Computed values

MnZn [P4/mmm] (spins 120° spiral) was studied in DFT-LDA, where its magnetic moment per atom equals 0.00 μB/atom.